formula; space group; system; method; remark; result
cubic diamond (C); -; beryllium at a substitutional site, 1 in 54; DFT-r2SCAN; doubtful: the moment doesn't fit the electron count, so bands are partly filled on this k-mesh; "total magnetic moment per cell 1.189 Bohr magnetons; highest spin magnetic moment among all atomic sites 0.180 Bohr magnetons"
Al4AgNi2Co; #123; neutral vacant silver site, 32-atom cell; HISS; doubtful; total magnetic moment per cell 7.51 Bohr magnetons
Cu2SiO3; #36; gallium on the silicon site, 1 in 6; r²SCAN+D3(BJ)-ATM; -; "total magnetic moment per cell 1 Bohr magnetons; highest spin magnetic moment among all atomic sites 0.115 Bohr magnetons"
NbLaO4; #13; neutral vacant lanthanum site, 24-atom cell; DFT-PBEsol; -; "total magnetic moment per cell 3 Bohr magnetons; highest spin magnetic moment among all atomic sites 0.476 Bohr magnetons"
ZrHf2Ba3O9; #164; nitrogen on the oxygen site (next to 1 Hf and 1 Zr), 1 in 18; DFT-PBEsol; -; "total magnetic moment per cell 1 Bohr magnetons; highest spin magnetic moment among all atomic sites 0.637 Bohr magnetons"
orthorhombic AlAgO2; -; iron on the aluminum site, 1 in 8; DFT-r2SCAN; -; "total magnetic moment per cell 5 Bohr magnetons; highest spin magnetic moment among all atomic sites 3.843 Bohr magnetons"
β-HgS; F-43m; Ag substituting for Hg, 1 in 27; DFT-r2SCAN; doubtful; "total magnetic moment per cell 0.494 Bohr magnetons; highest spin magnetic moment among all atomic sites 0.054 Bohr magnetons"
double perovskite TaAlCa2O6; -; fluorine on the oxygen site (site 1 of 3), 1 in 24; r²SCAN+D3(BJ); -; "total magnetic moment per cell 1 Bohr magnetons; highest spin magnetic moment among all atomic sites 0.393 Bohr magnetons"
rhombohedral NbLiO3; #161; palladium on the lithium site, 1 in 14; DFT-r2SCAN; -; "total magnetic moment per cell 1 Bohr magnetons; highest spin magnetic moment among all atomic sites 0.772 Bohr magnetons"
SnCr2ZnO6; #146; fluorine on the oxygen site (site 2 of 2), 1 in 24; DFT (LDA); -; "total magnetic moment per cell 24.93 Bohr magnetons; highest spin magnetic moment among all atomic sites 3.031 Bohr magnetons"
β-InSe; -; iridium on the indium site, 1 in 16; r²SCAN+D3(BJ); doubtful; "total magnetic moment per cell 0.222 Bohr magnetons; highest spin magnetic moment among all atomic sites 0.130 Bohr magnetons"
Ca3V2O8; C2/m; Pd substituting for Ca (site 1 of 2), 1 in 12; r²SCAN+rVV10; -; "total magnetic moment per cell 2 Bohr magnetons; highest spin magnetic moment among all atomic sites 1.366 Bohr magnetons"
CaSeO4; #64; vanadium on the selenium site, 1 in 4; PBEsol+SOC; -; "total magnetic moment per cell 1 Bohr magnetons; highest spin magnetic moment among all atomic sites 0.514 Bohr magnetons; highest atom-resolved orbital moment m_L in absolute value 0.002 Bohr magnetons"
ScInAl6N8; P3m1; neutral N vacancy (site 6 of 8), 64-atom cell; DFT (LDA); doubtful; "total magnetic moment per cell 0.000 Bohr magnetons; highest spin magnetic moment among all atomic sites 0.000 Bohr magnetons"
Zn3HgCd2S6; #156; antimony on the sulfur site (next to 1 Hg and 3 Zn), 1 in 18; DFT-PBEsol; doubtful: the moment doesn't fit the electron count, so bands are partly filled on this k-mesh; "total magnetic moment per cell 0.556 Bohr magnetons; highest spin magnetic moment among all atomic sites 0.117 Bohr magnetons"
Al2CaB2O7; #155; zinc on the aluminum site, 1 in 8; PBEsol+SOC; -; "total magnetic moment per cell 1 Bohr magnetons; highest spin magnetic moment among all atomic sites 0.338 Bohr magnetons; highest atom-resolved orbital moment m_L in absolute value 0.100 Bohr magnetons"